SrV(BO3)2 (space group P-1), (100) surface, ending in half a plane of O over B, O, half a plane of O and SrV, from the bulk band edges
functional: hybrid DFT (HSE06)
E$_{vac}$ − E$_{CBM}$: 4.29 eV

(11$\bar{2}$0)-oriented SrAs surface (space group P$\bar{6}$2m, No. 189), terminated by 2 Sr over Sr and 6 As, from the bulk band edges
functional: r2SCAN+rVV10
E$_{vac}$ − E$_{CBM}$: 1.81 eV